Calculated properties

Crystal, Method, Remark, Result
amorphous Hf32La30Si22Al16 oxide, r2SCAN+rVV10, a learned potential made the glass, specific heat capacity in the harmonic approximation at 100 K 0.156 J/(g K); specific heat capacity in the harmonic approximation at 150 K 0.229 J/(g K); specific heat capacity in the harmonic approximation at 200 K 0.287 J/(g K); specific heat capacity in the harmonic approximation at 250 K 0.331 J/(g K); specific heat capacity in the harmonic approximation at 300 K 0.365 J/(g K); specific heat capacity in the harmonic approximation at 400 K 0.410 J/(g K)
amorphous Al24.5Ca13.6Si7.3O33.8N20.7, r2SCAN+rVV10, a learned potential made the glass, specific heat capacity in the harmonic approximation at 500 K 0.935 J/(g K); specific heat capacity in the harmonic approximation at 600 K 0.981 J/(g K)
amorphous Si25Sb15Se60, r2SCAN+rVV10, a learned potential made the glass, specific heat capacity in the harmonic approximation at 100 K 0.210 J/(g K); specific heat capacity in the harmonic approximation at 150 K 0.256 J/(g K); specific heat capacity in the harmonic approximation at 200 K 0.283 J/(g K); specific heat capacity in the harmonic approximation at 250 K 0.301 J/(g K); specific heat capacity in the harmonic approximation at 300 K 0.312 J/(g K); specific heat capacity in the harmonic approximation at 400 K 0.324 J/(g K)
amorphous Zr17.5Bi14Nb3.5O64.9, r2SCAN+rVV10, a learned potential made the glass, specific heat capacity in the harmonic approximation at 100 K 0.152 J/(g K); specific heat capacity in the harmonic approximation at 150 K 0.220 J/(g K); specific heat capacity in the harmonic approximation at 200 K 0.271 J/(g K); specific heat capacity in the harmonic approximation at 250 K 0.308 J/(g K); specific heat capacity in the harmonic approximation at 300 K 0.334 J/(g K); specific heat capacity in the harmonic approximation at 400 K 0.366 J/(g K)
"amorphous silver-germanium-sulfur (10 at.% Ag, 17 at.% Ge and 73 at.% S)", r2SCAN+rVV10, a learned potential made the glass, specific heat capacity in the harmonic approximation at 100 K 0.289 J/(g K); specific heat capacity in the harmonic approximation at 150 K 0.371 J/(g K); specific heat capacity in the harmonic approximation at 200 K 0.423 J/(g K); specific heat capacity in the harmonic approximation at 250 K 0.456 J/(g K); specific heat capacity in the harmonic approximation at 300 K 0.477 J/(g K); specific heat capacity in the harmonic approximation at 400 K 0.500 J/(g K)
amorphous Bi4.5Al2.8Te27.3O65.5, r2SCAN+rVV10, a learned potential made the glass, specific heat capacity in the harmonic approximation at 100 K 0.176 J/(g K); specific heat capacity in the harmonic approximation at 150 K 0.241 J/(g K); specific heat capacity in the harmonic approximation at 200 K 0.290 J/(g K); specific heat capacity in the harmonic approximation at 250 K 0.326 J/(g K); specific heat capacity in the harmonic approximation at 300 K 0.352 J/(g K); specific heat capacity in the harmonic approximation at 400 K 0.387 J/(g K)
"amorphous iron-boron-phosphorus (76 at.% Fe, 9 at.% B and 15 at.% P)", DFT-r2SCAN, a learned potential made the glass, specific heat capacity in the harmonic approximation at 500 K 0.494 J/(g K); specific heat capacity in the harmonic approximation at 600 K 0.502 J/(g K)
amorphous IGTO (In:Ga:Sn = 38:35:27), r2SCAN+rVV10, a learned potential made the glass, specific heat capacity in the harmonic approximation at 500 K 0.467 J/(g K); specific heat capacity in the harmonic approximation at 600 K 0.482 J/(g K)
a-SiBaBOx (Si:Ba:B = 52:30:18), r2SCAN+rVV10, a learned potential made the glass, specific heat capacity in the harmonic approximation at 100 K 0.230 J/(g K); specific heat capacity in the harmonic approximation at 150 K 0.321 J/(g K); specific heat capacity in the harmonic approximation at 200 K 0.393 J/(g K); specific heat capacity in the harmonic approximation at 250 K 0.453 J/(g K); specific heat capacity in the harmonic approximation at 300 K 0.503 J/(g K); specific heat capacity in the harmonic approximation at 400 K 0.579 J/(g K)
amorphous Si35Zr3.5O30.8N30.8, r2SCAN+rVV10, a learned potential made the glass, specific heat capacity in the harmonic approximation at 500 K 0.879 J/(g K); specific heat capacity in the harmonic approximation at 600 K 0.940 J/(g K)
"amorphous gallium-silicon-tellurium-selenium (19 at.% Ga, 11 at.% Si, 51 at.% Te and 19 at.% Se)", r2SCAN+rVV10, a learned potential made the glass, specific heat capacity in the harmonic approximation at 500 K 0.253 J/(g K); specific heat capacity in the harmonic approximation at 600 K 0.255 J/(g K)
amorphous Ta25.4La4.5O70.1, r2SCAN+rVV10, a learned potential made the glass, specific heat capacity in the harmonic approximation at 100 K 0.134 J/(g K); specific heat capacity in the harmonic approximation at 150 K 0.191 J/(g K); specific heat capacity in the harmonic approximation at 200 K 0.236 J/(g K); specific heat capacity in the harmonic approximation at 250 K 0.269 J/(g K); specific heat capacity in the harmonic approximation at 300 K 0.295 J/(g K); specific heat capacity in the harmonic approximation at 400 K 0.328 J/(g K)
"amorphous germanium-tellurium-selenium (34 at.% Ge, 42 at.% Te and 24 at.% Se)", r2SCAN+rVV10, a learned potential made the glass, specific heat capacity in the harmonic approximation at 500 K 0.253 J/(g K); specific heat capacity in the harmonic approximation at 600 K 0.254 J/(g K)
amorphous Si oxynitride with 32% N, r2SCAN+rVV10, a learned potential made the glass, specific heat capacity in the harmonic approximation at 500 K 0.965 J/(g K); specific heat capacity in the harmonic approximation at 600 K 1.03 J/(g K)
amorphous Fe67Co18Nb8P7, DFT-r2SCAN, a learned potential made the glass, specific heat capacity in the harmonic approximation at 100 K 0.234 J/(g K); specific heat capacity in the harmonic approximation at 150 K 0.316 J/(g K); specific heat capacity in the harmonic approximation at 200 K 0.358 J/(g K); specific heat capacity in the harmonic approximation at 250 K 0.382 J/(g K); specific heat capacity in the harmonic approximation at 300 K 0.396 J/(g K); specific heat capacity in the harmonic approximation at 400 K 0.411 J/(g K)
"amorphous germanium-antimony-tellurium (27 at.% Ge, 33 at.% Sb and 40 at.% Te)", r2SCAN+rVV10, a learned potential made the glass, specific heat capacity in the harmonic approximation at 100 K 0.179 J/(g K); specific heat capacity in the harmonic approximation at 150 K 0.201 J/(g K); specific heat capacity in the harmonic approximation at 200 K 0.211 J/(g K); specific heat capacity in the harmonic approximation at 250 K 0.216 J/(g K); specific heat capacity in the harmonic approximation at 300 K 0.218 J/(g K); specific heat capacity in the harmonic approximation at 400 K 0.221 J/(g K)
amorphous Al13.2Sn11.7In7.5Ga5.3O62.3, r2SCAN+rVV10, a learned potential made the glass, specific heat capacity in the harmonic approximation at 100 K 0.172 J/(g K); specific heat capacity in the harmonic approximation at 150 K 0.267 J/(g K); specific heat capacity in the harmonic approximation at 200 K 0.346 J/(g K); specific heat capacity in the harmonic approximation at 250 K 0.407 J/(g K); specific heat capacity in the harmonic approximation at 300 K 0.453 J/(g K); specific heat capacity in the harmonic approximation at 400 K 0.514 J/(g K)
amorphous Si20.9Mg18.6O60.5, r2SCAN+rVV10, a learned potential made the glass, specific heat capacity in the harmonic approximation at 500 K 1.02 J/(g K); specific heat capacity in the harmonic approximation at 600 K 1.08 J/(g K)
amorphous IGTO (Sn:In:Ga = 62:21:17), r2SCAN+rVV10, a learned potential made the glass, specific heat capacity in the harmonic approximation at 500 K 0.452 J/(g K); specific heat capacity in the harmonic approximation at 600 K 0.468 J/(g K)
amorphous Sb27S73, r2SCAN+rVV10, a learned potential made the glass, specific heat capacity in the harmonic approximation at 100 K 0.259 J/(g K); specific heat capacity in the harmonic approximation at 150 K 0.326 J/(g K); specific heat capacity in the harmonic approximation at 200 K 0.365 J/(g K); specific heat capacity in the harmonic approximation at 250 K 0.388 J/(g K); specific heat capacity in the harmonic approximation at 300 K 0.403 J/(g K); specific heat capacity in the harmonic approximation at 400 K 0.419 J/(g K)
amorphous Zr30.8La3O66.2, r2SCAN+rVV10, a learned potential made the glass, specific heat capacity in the harmonic approximation at 100 K 0.174 J/(g K); specific heat capacity in the harmonic approximation at 150 K 0.274 J/(g K); specific heat capacity in the harmonic approximation at 200 K 0.350 J/(g K); specific heat capacity in the harmonic approximation at 250 K 0.406 J/(g K); specific heat capacity in the harmonic approximation at 300 K 0.446 J/(g K); specific heat capacity in the harmonic approximation at 400 K 0.495 J/(g K)
amorphous SiB1.611C0.167 (mass density 2.074 g cm⁻³), r2SCAN+rVV10, a learned potential made the glass, specific heat capacity in the harmonic approximation at 100 K 0.262 J/(g K); specific heat capacity in the harmonic approximation at 150 K 0.473 J/(g K); specific heat capacity in the harmonic approximation at 200 K 0.658 J/(g K); specific heat capacity in the harmonic approximation at 250 K 0.810 J/(g K); specific heat capacity in the harmonic approximation at 300 K 0.931 J/(g K); specific heat capacity in the harmonic approximation at 400 K 1.10 J/(g K)
amorphous Si63B37 oxide, r2SCAN+rVV10, a learned potential made the glass, specific heat capacity in the harmonic approximation at 500 K 1.04 J/(g K); specific heat capacity in the harmonic approximation at 600 K 1.12 J/(g K)
amorphous Al73Hf27 oxynitride with 47% N, r2SCAN+rVV10, a learned potential made the glass, specific heat capacity in the harmonic approximation at 100 K 0.144 J/(g K); specific heat capacity in the harmonic approximation at 150 K 0.238 J/(g K); specific heat capacity in the harmonic approximation at 200 K 0.321 J/(g K); specific heat capacity in the harmonic approximation at 250 K 0.389 J/(g K); specific heat capacity in the harmonic approximation at 300 K 0.443 J/(g K); specific heat capacity in the harmonic approximation at 400 K 0.515 J/(g K)
amorphous Co60Y22Fe18, DFT-r2SCAN, a learned potential made the glass, specific heat capacity in the harmonic approximation at 100 K 0.241 J/(g K); specific heat capacity in the harmonic approximation at 150 K 0.306 J/(g K); specific heat capacity in the harmonic approximation at 200 K 0.336 J/(g K); specific heat capacity in the harmonic approximation at 250 K 0.352 J/(g K); specific heat capacity in the harmonic approximation at 300 K 0.361 J/(g K); specific heat capacity in the harmonic approximation at 400 K 0.371 J/(g K)
amorphous Si33.8B6.4O24.5N35.2, r2SCAN+rVV10, a learned potential made the glass, specific heat capacity in the harmonic approximation at 100 K 0.189 J/(g K); specific heat capacity in the harmonic approximation at 150 K 0.344 J/(g K); specific heat capacity in the harmonic approximation at 200 K 0.485 J/(g K); specific heat capacity in the harmonic approximation at 250 K 0.610 J/(g K); specific heat capacity in the harmonic approximation at 300 K 0.717 J/(g K); specific heat capacity in the harmonic approximation at 400 K 0.881 J/(g K)
amorphous Si27.3La14.7O20.3N37.7, r2SCAN+rVV10, a learned potential made the glass, specific heat capacity in the harmonic approximation at 100 K 0.169 J/(g K); specific heat capacity in the harmonic approximation at 150 K 0.256 J/(g K); specific heat capacity in the harmonic approximation at 200 K 0.330 J/(g K); specific heat capacity in the harmonic approximation at 250 K 0.392 J/(g K); specific heat capacity in the harmonic approximation at 300 K 0.442 J/(g K); specific heat capacity in the harmonic approximation at 400 K 0.515 J/(g K)
amorphous As13Se58S29, r2SCAN+rVV10, a learned potential made the glass, specific heat capacity in the harmonic approximation at 500 K 0.374 J/(g K); specific heat capacity in the harmonic approximation at 600 K 0.377 J/(g K)
amorphous In28.6Si7.2Sn2.3O61.9, r2SCAN+rVV10, a learned potential made the glass, specific heat capacity in the harmonic approximation at 500 K 0.465 J/(g K); specific heat capacity in the harmonic approximation at 600 K 0.481 J/(g K)
amorphous Si18.4Al12.8Mg6.4O62.4, r2SCAN+rVV10, a learned potential made the glass, specific heat capacity in the harmonic approximation at 100 K 0.261 J/(g K); specific heat capacity in the harmonic approximation at 150 K 0.426 J/(g K); specific heat capacity in the harmonic approximation at 200 K 0.565 J/(g K); specific heat capacity in the harmonic approximation at 250 K 0.680 J/(g K); specific heat capacity in the harmonic approximation at 300 K 0.774 J/(g K); specific heat capacity in the harmonic approximation at 400 K 0.911 J/(g K)
amorphous Zr25.7Ti7.7O66.7, r2SCAN+rVV10, a learned potential made the glass, specific heat capacity in the harmonic approximation at 500 K 0.588 J/(g K); specific heat capacity in the harmonic approximation at 600 K 0.608 J/(g K)
amorphous Ti22.6Ga4.5La4.2Hf3.5O65.2, r2SCAN+rVV10, a learned potential made the glass, specific heat capacity in the harmonic approximation at 100 K 0.196 J/(g K); specific heat capacity in the harmonic approximation at 150 K 0.306 J/(g K); specific heat capacity in the harmonic approximation at 200 K 0.394 J/(g K); specific heat capacity in the harmonic approximation at 250 K 0.459 J/(g K); specific heat capacity in the harmonic approximation at 300 K 0.508 J/(g K); specific heat capacity in the harmonic approximation at 400 K 0.570 J/(g K)